DFT results

r2SCAN+rVV10//rev-vdW-DF2 predicts that the reaction Mo(CH2CHCH2)Cp(CO)2* + O* → MoCp(CO)2* + CH2CH(CH2)O* on Mo(110) (remark: the same calculation in rev-vdW-DF2 missed its lab check; only an estimate, as no saddle converged) has an energy barrier measured from the isolated adsorbed reactants of 1.44 eV. rev-vdW-DF2 gives the reaction Ru(cymene)(chd)* + O* → Ru(cyclo[C(CH(CH2)(CH3))CHCHC(CH3)CHCH])(chd)* + OH* on Ru(10-15) (chd: 1,3-cyclohexadiene, cymene: p-cymene) (remark: this method missed its lab check; close to its periodic image, so may depend on the cell's size; the barrier may be far too high, as the path may not begin at the reactant's lowest pose) an energy barrier measured from the isolated adsorbed reactants of 2.03 eV.